| Compound | Space group | System | Functional | Remark | Result |
|---|---|---|---|---|---|
| 4H-carborundum | - | N-O pair (N_{C}–Oᵢ), 4H polytype, charge -1, Cs symmetry, local vibrational mode: the highest of 2 found about its light atoms | PBEsol at r2SCAN's lattice | further local modes may be missing | harmonic vibrational frequency 1004 1/cm |
| otherwise H-covered Si(110) | - | band of the Si-H stretch of SiH bonded to three Si (2 modes per cell) at the reacting site after the step SiH3Cl(g) → SiH3* + Cl* (at two bonded surface atoms (bare Si and bare Si)), 1.3 nm² cell | rev-vdW-DF2 | the product may have lower forms | intensity-weighted harmonic frequency ΣI_iω_i/ΣI_i 2095 1/cm |
| amorphous SiO₂ slab bearing 4.1 OH per square nanometer of surface | - | band of the Si-O stretch of OH bonded to Si (mixed with the motion of the slab's own bonds; bend of OH bonded to Si; the higher in wavenumber of 2 such; 3 modes per cell) at the reacting site after the step O-H* + O-MoCl4* → (O)2MoCl3* + HCl (earlier: MoCl5 binds at O-H and loses Cl as HCl), 1.5 nm² cell | rev-vdW-DF2 | such values missed their lab check in r2SCAN+rVV10; one small patch, and a learned potential made the glass; the product may have lower forms | intensity-weighted harmonic frequency ΣI_iω_i/ΣI_i 952 1/cm |
| otherwise H-covered Ge(001)-2×1, with its top layer of Si | - | band of the rock of SiH2 bonded to two Ge (one mode per cell) at the reacting site before the step Cl* + H* → HCl(g) (with both atoms from the first of two neighbouring top atoms that aren't dimerised (SiH-Cl and SiH-H); each site atom also has an outer H), 2.6 nm² cell | r2SCAN+rVV10 | - | harmonic frequency 377 1/cm; harmonic freq. (deuterated, H → D) 295 1/cm |
| monoclinic hafnium(IV) oxide | #14 | C-Nb pair (CO–NbHf), charge +3, at a 3-fold site of O, C1 symmetry, local vibrational mode: the only one | RPBE at r2SCAN's lattice | its lab check passed, but had no case like this; the structure may be metastable in r2SCAN | harmonic vibrational frequency 911 1/cm |
| β-trisilicon tetranitride | - | C-Mg pair (CSi–MgSi), charge -2, C1 symmetry, local vibrational mode: the highest of 3 found about its light atoms, mainly a stretch of N-C | r2SCAN meta-GGA | further local modes may be missing | harmonic vibrational frequency 1424 1/cm; harmonic vibrational wavenumber after ¹²C → ¹³C isotopic substitution of the defect's C 1392 1/cm; harmonic wavenumber after ¹⁴N → ¹⁵N isotope substitution at an N site 1.32 Å from the defect C atom 1408 1/cm |
| alpha-aluminum(III) oxide | #167 | Y-H pair (Y_{Al}–Hᵢ), charge -1, C3 symmetry, local vibrational mode: the 2nd highest of 2, a bend or wag of H across its bonds to Al and Y, 2-fold degenerate | HSE06 at r2SCAN's lattice | - | harmonic vibrational frequency 1193 1/cm |
| gaseous Re(OH)⁻ | - | sextet, anion of: hydroxorhenium | ωB97X-D3(BJ) | - | harm. freq. (mode 1/3, ascending) 460 1/cm; harm. freq. (mode 2/3, ascending) 564 1/cm; harm. freq. (mode 3/3, ascending) 3852 1/cm |
| m-zirconium(IV) oxide | - | Si-Ti pair (SiZr–TiZr), charge 0, C1 symmetry, local vibrational mode: the 3rd highest of 3 | r2SCAN meta-GGA | its lab check passed, but had no case like this; the structure may be metastable in r2SCAN; may lie within the host's longitudinal optical band | harmonic vibrational frequency 848 1/cm; wavenumber ν̃ in the harmonic approximation (Si-30 replacing Si-28 on the defect's Si site) 840 1/cm; harmonic frequency ω with an O atom 1.66 Å away from the defect's Si labeled as ¹⁸O instead of ¹⁶O 823 1/cm |
| tungstenite (tungsten(IV) sulfide) | #194 | H interstitial (Hᵢ), 2H polytype, at the measured lattice, charge +1, D3h symmetry, local vibrational mode: the highest of 3, 2-fold degenerate | HSE06 hybrid DFT | - | harmonic vibrational frequency 1605 1/cm |